Calculations on the (11-20) surface of BaYPt2P2 (space group P-3m1) (8.2 Å film) with GGA-PBEsol (remark: doubtful) yield a D(E) averaged from about 0.2 eV below to about 0.2 eV above E<sub>F</sub> of 0.695 states/eV per atom.